We ran r²SCAN on Be_Pd substitutional defect in amorphous Pd80Si20 (mean over sites) (remark: not checked against measurements; a learned potential made the glass; some hops differ from the host atom's; only 2 sites gave a value; sites were chosen for an easy hop of the host's atom) and found that its defect-pair binding energy with a neighbouring V_Pd (positive: attractive, negative: repulsive) is -0.13 eV.